Within DFT-HSE06, La<sub>3</sub>Cu<sub>4</sub>P<sub>4</sub>O<sub>2</sub>(1 0 1) surface in #139 (7.9 Å film) (remark: doubtful: it includes the strain energy of another functional's geometry) is found to have a surface energy of 1.07 J/m².

A neutral Rb vacancy (V<sub>Rb</sub>) in RbZn<sub>4</sub>As<sub>3</sub> in #123 (32-atom cell, from the pure elements) was studied in WC (remark: doubtful: it includes the strain energy of another functional's geometry), where its E<sub>f</sub> equals 2.43 eV.